Calculated properties

HSE06 gives S_O in monoclinic HfO₂ in P2₁/c, #14 (threefold O site, neutral, S relaxed off the site) an interatomic distance between S and the closest of the oxygen atoms neighboring it or its unrelaxed position of 2.68 Å, a k_stretch(S–O) for the O closest to S among those adjacent to it or to its initial site of 4.4 eV/Å², an interatomic distance from S to its 2nd nearest O among the neighbours of S and of its original site of 2.82 Å and a spring constant for stretching between sulfur and the 2nd closest oxygen atom adjacent to it or to its initial position of 3.2 eV/Å².